Simulation summary

compound & space group & method & result \\
\hline
CoIr & Pmmn, #59 & r2SCAN & states at Fermi level with spin-orbit coupling 0.79 per eV per atom; cohesive energy with spin-orbit coupling 5.49 eV/atom \\
Sc$_4$SnTe$_4$ & C2/m, #12 & r2SCAN+rVV10 & electrons per atom (filled shells, Sc 3d) 1.8; band centre from the Fermi level (filled shells, Sc 3d) -2.46 eV; electrons per atom (filled shells, Sn 5s) 1.5; band centre from the Fermi level (filled shells, Sn 5s) -7.38 eV; electrons per atom (filled shells, Sn 5p) 3.4; band centre from the Fermi level (filled shells, Sn 5p) -1.74 eV \\